Compound & Symmetry & Case & Functional & Strain energy per atom [meV atom⁻¹] & Half-trace of the in-plane stress tensor (compression negative) [GPa] \\
\hline
ordered Ga0.75Al0.25As & P-4m2 & +2% (001) biaxial strain & DFT (PBE) & 6.018 & 1.986 \\
HfSnS4 & P3m1 & -1% (0001) biaxial strain & PBE+D3(BJ) & 2.483 & -1.667 \\